r2SCAN+U predicts that Ce2FeO5 (Pnma) has a zz component of the Fe electric-field-gradient tensor in its principal axis system of -5.08 ×10²¹ V/m² and a quadrupole asymmetry parameter for iron of 0.04.
r2SCAN meta-GGA gives Ag₆Pd₁₂Se (No. 148) a zz component of the Ag electric-field-gradient tensor in its principal axis system of 0.86 ×10²¹ V/m², a quadrupole asymmetry parameter for silver of 0.82, a zz component of the Se electric-field-gradient tensor in its principal axis system of 4.57 ×10²¹ V/m² and a quadrupole asymmetry parameter for selenium of 0.00.
r2SCAN+U+rVV10 predicts that Ti₂RbBr₈ (No. 2) has a zz component of the Rb electric-field-gradient tensor in its principal axis system of -1.14 ×10²¹ V/m², a quadrupole asymmetry parameter for rubidium of 0.06, a magnitude of C_Q(Rb) of 3.69 MHz, a max. NQR freq. (Rb) of 1.85 MHz, a zz component of the Ti electric-field-gradient tensor in its principal axis system of 3.70 ×10²¹ V/m² and a quadrupole asymmetry parameter for titanium of 0.46.
r2SCAN meta-GGA predicts that CuTb₃GeSe₇ (No. 173) has a zz component of the Cu electric-field-gradient tensor in its principal axis system of 7.91 ×10²¹ V/m², a quadrupole asymmetry parameter for copper of 0.00, a magnitude of C_Q(Cu) of 42.1 MHz, a max. NQR freq. (Cu) of 21.0 MHz, a zz component of the Ge electric-field-gradient tensor in its principal axis system of -1.39 ×10²¹ V/m² and a quadrupole asymmetry parameter for germanium of 0.00.